First-principles data

## HfZrO4 (Pc), V_Zr–Ta_Hf pair, polar orthorhombic phase, Hf and Zr in alternate (001) planes, charge -3, atom: Ta with 7 O at 1.83 to 2.24 Å, part of the defect
r2SCAN results
net Bader charge on Ta in the ground state: 2.90 e

## β-Si3N4(0001) surface with 6.0 NH2 and 6.0 NH groups per nm², etch step (*N)2SiF2 + HF(g) + HF(g) → (*N)SiF3 + *NH + HF(g) (HF breaking the Si-N back bond, with a second HF as the proton's relay; once the site has reacted with 1 HF; the site also has a dative bond to *NH2), 1.50 nm² cell
rev-vdW-DF2//r²SCAN+rVV10 results
remark: r2SCAN+rVV10 missed its lab check on barriers; a barrierless path may exist; a higher saddle may lie on the way; a lower path may exist; the saddle covers only a later part of the step; the saddle covers only part of the step
reverse reaction barrier with the products still adsorbed: 0.62 eV

## additional H atom in a-Ti47N33O20, in one cell, at the highest saddle of the easiest endless path, with nearby atoms Ti 1.74, N 2.31, O 2.32 Å away
r2SCAN results
remark: a learned potential made the glass
atoms-in-molecules (AIM) net charge on the H atom: -0.45 e
est. partial vol. of H: 2.0 Å³
largest displacement magnitude among host atoms (on O): 0.40 Å

## Nb4N3 (I4/mmm), Mn_Nb, the lowest of the inequivalent sites, rich limits set by the pure elements or spontaneous vacancies, ignoring other compounds
r2SCAN results
remark: not checked against measurements
defect formation energy of dissolved Mn, Nb-rich chemical potentials, bulk Mn reference: 1.13 eV
defect formation energy of dissolved Mn, N-rich chemical potentials, bulk Mn reference: -0.50 eV